First-principles data

formula	space group	theory	atomic volume [A^3/atom]
Rh5Ge3	#65	PET-OMat-S (machine-learned potential)	14.4